bare Ru(0001), surface Ru atom (bonded to H and 9 Ru, and to Se of the adsorbate; 0.1 Å above the adsorbate-free surface's top heavy atom; one of 2 alike) beside reacted H2Se (split into Se (on Ru) and 2 × H (on Ru)), coverage 0.99 per nm²; r2SCAN on r2SCAN+rVV10 geometries (remark: other products may be lower); net Bader charge of the ruthenium atom in the ground state: 0.09 e; QTAIM charge of Ru in the presence of the core hole, including the hole's charge: -0.22 e
bare RuAl(110), surface Ru atom (bonded to H, 6 Al and 4 Ru; level with the adsorbate-free surface's top heavy atom; one of 3 alike) beside reacted SiH3(NEt2) (split into C4H11NSi (on Al and Ru) and 2 × H (on Ru)), coverage 1.00 per nm²; r2SCAN on r2SCAN+rVV10 geometries (remark: other products may be lower); net Bader charge of the ruthenium atom in the ground state: -1.67 e; QTAIM charge of Ru in the presence of the core hole, including the hole's charge: -1.52 e; max–min spread in initial-state Ru 3d5/2 chemical shifts among like atoms: 0.10 eV